Simulation summary

Calculations on AlNi2Si3 (#20) with SevenNet-l3i5 (machine-learned potential) yield a formation energy per atom of -0.43 eV per atom.